Formula  Space group  System  Functional  Remark  Result
Ta(CH₃)Cl₄(ads) → TaCl₄(ads) + CH₃(ads) on Al₃Ta(110) with Al termination  -  -  harmonic transition-state theory on RPBE//rev-vdW-DF2  the program warned about an electronic state  log10 of the backward rate constant in site⁻¹ s⁻¹ at 300 °C and unit coverages -2.7
B-Nb₂O₅  -  Mgᵢ  r²SCAN with HSE06 band edges  a lower state may be missing  zero-phonon line energy E_ZPL for capture of a hole by the defect with charge +1 3.74 eV; relaxation energy for hole capture in charge state +1 0.62 eV; mean phonon energy of the q → q + 1 hole-capture transition with q = +1 83 meV; Huang–Rhys factor (lower bound) for hole capture in the +1 charge state 7.5; ΔEb (classical, nonradiative hole capture, q = +1) 3.92 eV; emission FWHM at 300 K for hole capture in charge state +1 0.56 eV
c-Si  -  Nᵢ-C_Si complex, global-minimum configuration found for each charge state  DFT-HSE06  -  ε(+/0) − Ev 0.42 eV; pressure coefficient of ε(+1/0) − EV -13 meV/GPa; pressure coefficient of EC − ε(+1/0) -5 meV/GPa
initially bare Cu(100), after adsorbing 15.8 N per nm²  -  reaction N(g) → N(surface), 1.01 nm² cell  RPBE//r²SCAN+rVV10  r2SCAN+rVV10 missed its lab check; a rebuilt layer, which a real surface needn't reach  average reaction energy from zero to this coverage -3.72 eV
bare Ru(0001)  -  reaction Ru(dmbd)(CO)3 → Ru(dmbd)(CO)2* + CO* (Ru(dmbd)(CO)3 = tricarbonyl(2,3-dimethylbutadiene)ruthenium), 1.01 nm² cell, gas at 10 Pa  transition-state theory on rev-vdW-DF2//r²SCAN+rVV10  this method missed its lab check on sticking probabilities; an upper limit; no saddle was found  log10 of the net rate per site in s⁻¹ at 150 °C, ignoring competing reactions 4.2; log10 of the net rate per site in s⁻¹ at 250 °C, ignoring competing reactions 4.1; log10 of the net rate per site in s⁻¹ at 350 °C, ignoring competing reactions 4.1; log10 of the net rate per site in s⁻¹ at 450 °C, ignoring competing reactions 4.1
beta-Si3N4  P63/m  Pt on Si's site, charge -3, spin 1/2, about C1 symmetry, nucleus: N with 3 Si at 1.72 to 1.77 Å, 4.77 Å from the atom with the most spin  PBEsol on HSE06 geometries  -  isotropic hyperfine parameter A_iso of ¹⁴N 5.60 MHz; axial part b of the ¹⁴N hyperfine interaction (A∥ = a_iso + 2b) 0.79 MHz; e²Qq/h (¹⁴N) -2.19 MHz; N↑ − N↓ in the atom's Voronoi cell 0.017 electrons
electron-induced dipolar dissociation (DD) of an isolated Y(OH) molecule into Y⁺ and [OH]⁻  -  -  PBE0-D3(BJ)//ωB97X-D3(BJ)  not checked against measurements; a ground state's spin is unsure  0 K thermochemical limit for the reaction 10.10 eV
wurtzite GaN  P63mc  Cd on Ga's site next to a vacancy of N, net spin 0 μB at charge +2 and 1 μB at charge +1  DFT-r2SCAN  one charge is never the lowest (negative U); such energies were too low in their lab check  vertical emission energy for radiative capture of an electron by the defect in charge state +2 1.46 eV; vertical hole photoionization energy of the defect in charge state +2 0.91 eV